{"formula": "LiAsSe2", "sg": "C2/m", "case": "(110) slab, 16.2 Å film", "xc": "r²SCAN", "remark": "doubtful: the cells may differ in a second way, such as a distortion that only some of them made, so their differences needn't come from the stated change", "CBM depth below vacuum [eV]": 4.69}
{"formula": "C49 titanium disilicide", "sg": "Cmcm", "case": "(001) slab, 8.8 Å film", "expt.": "TiSi2 (Fddd): work function 3.95 eV", "xc": "PBE", "E_vac − EF [eV]": 4.51}
{"formula": "Ni2CuZn3", "sg": "P4/mmm", "xc": "PBEsol", "near-Fermi-level density of states (DOS, window half-width ≈ 0.2 eV) [states/eV per atom]": 0.354, "polycrystalline shear modulus in the Voigt-Reuss-Hill approximation [GPa]": 50.88, "E_VRH [GPa]": 137.7, "C11 [GPa]": 221.5, "C12 [GPa]": 101.1, "C13 [GPa]": 149.4}
{"formula": "NaCl-type strontium sulphide", "case": "phosphorus substituting for sulfur (P(S)), 1 in 27", "expt.": "undoped SrS (Fm-3m): band gap 4.1 eV (298 K)", "xc": "r²SCAN", "theoretical largest energy gap near the Fermi level [eV]": 2.251, "theoretical energy gap between occupied and unoccupied states [eV]": 0.000}
{"formula": "Ge3Si2C", "sg": "Cm", "xc": "PBEsol", "a-axis length [Å]": 12.18, "unit-cell edge length b [Å]": 3.612, "unit-cell edge length c [Å]": 5.210}
{"formula": "CoPtNi", "sg": "P4/nmm", "xc": "PBE", "net magnetization [μB/atom]": 0.91}
{"formula": "alpha-MoCl3", "sg": "C2/m", "case": "sheet, 2 layers", "xc": "LDA", "largest local magnetic moment (spin contribution) [μ_B]": 0.277}
{"formula": "niobium metal (Nb)", "case": "(001) film, about 12 Å thick, with Fe for the outermost Nb", "xc": "PBEsol", "theoretical Eg [eV]": 0.00}
{"formula": "ZrSeTe", "case": "yttrium substituting for zirconium (Y(Zr)) in a sheet, 25% Y", "xc": "PBEsol", "vertical distance between the top and bottom atoms [Å]": 3.435, "average distance from the dopant site to its 6 nearest neighbors [Å]": 2.900, "ΔA_atom/A_atom [%]": 2.624}
{"formula": "ordered In0.5Ga0.5Se", "sg": "R3m", "case": "sheet, 2 layers", "xc": "PET-OMAD-S+D3(BJ) (machine-learned potential)", "cleaving energy [J m⁻²]": 0.50}
{"formula": "HfZr2N3", "sg": "C2/m", "case": "oxygen substituting for nitrogen (O(N)) (site 1 of 2), 16.7% O", "xc": "r2SCAN+D3(BJ)-ATM", "near-Fermi-level density of states (DOS, window half-width ≈ 0.4 eV) [states/eV per atom]": 0.325}
{"formula": "1T-hafnium diselenide", "case": "sheet, 2 layers", "xc": "HSE06@PBE", "valence band maximum below the vacuum level [eV]": 5.88}
{"formula": "Si5C3Ge2", "sg": "Cm", "case": "neutral silicon vacancy (V(Si)) (site 2 of 3), 30-atom cell", "xc": "vdW-DF-C09", "near-Fermi-level density of states (DOS, window half-width ≈ 0.4 eV) [states/eV per atom]": 0.129}
{"formula": "Ag5NiSn2", "sg": "Pmm2", "xc": "LDA", "E_f [eV per atom]": 0.00}
{"formula": "SnGeSeTe", "sg": "Pmc21", "case": "sheet, 1 layer", "xc": "rev-vdW-DF2", "remark": "doubtful", "valence band maximum below the vacuum level [eV]": 4.35}
{"formula": "Pt2Ge3", "sg": "Pnma", "xc": "r²SCAN", "near-Fermi-level density of states (DOS, window half-width ≈ 0.4 eV) [states/eV per atom]": 0.241}